Q: What does r²SCAN+rVV10 give for ordered MgSe0.2S0.8 (#166)?
A: The volume is 18.0 Å3/atom.